First-principles data

monoclinic Ni<sub>2</sub>Co<sub>5</sub>Fe<sub>3</sub> [Cm] by DFT (PBEsol) → mean distance from Fe to its 12 nearest neighbours 2.474 Å
orthorhombic PtCo<sub>4</sub>Fe<sub>4</sub> [Imm2] by DFT (PBEsol) → mean distance from Fe to its 12 nearest neighbours 2.530 Å
PdFeCu3Ni2 [P1] by r2SCAN meta-GGA → mean distance from Fe to its 12 nearest neighbours 2.559 Å
PdFe2Cu2Ni2 [P-1] by r2SCAN meta-GGA → mean distance from Fe to its 12 nearest neighbours 2.573 Å
orthorhombic Mn<sub>2</sub>Fe<sub>4</sub>GeGa [Amm2] by DFT (PBEsol) → mean distance from Fe to its 12 nearest neighbours 2.516 Å
orthorhombic PtCo<sub>2</sub>Fe<sub>6</sub> [Immm] by DFT (PBEsol) → mean distance from Fe to its 12 nearest neighbours 2.586 Å
orthorhombic Co<sub>4</sub>Fe<sub>3</sub>Cr [Fmm2] by DFT (PBEsol) → mean distance from Fe to its 12 nearest neighbours 2.428 Å
monoclinic Ni<sub>7</sub>Pt<sub>2</sub>Fe<sub>2</sub> [C2/m] by r2SCAN meta-GGA → mean distance from Fe to its 12 nearest neighbours 2.512 Å
Fe2RuCo5Ni2 [Cm] by DFT (PBEsol) → mean distance from Fe to its 12 nearest neighbours 2.481 Å, mean distance from Ru to its 12 nearest neighbours 2.507 Å
monoclinic Ni<sub>4</sub>Pd<sub>6</sub>RuFe [C2/m] by r2SCAN meta-GGA → mean distance from Fe to its 12 nearest neighbours 2.658 Å, mean distance from Ru to its 12 nearest neighbours 2.662 Å
monoclinic Pt<sub>4</sub>Co<sub>2</sub>Cu<sub>2</sub>Fe [Cm] by r2SCAN meta-GGA → mean distance from Fe to its 12 nearest neighbours 2.649 Å, mean distance from Cu to its 12 nearest neighbours 2.668 Å
orthorhombic CuFe<sub>4</sub>Ni<sub>3</sub> [Cmmm] by DFT (PBEsol) → mean distance from Fe to its 12 nearest neighbours 2.489 Å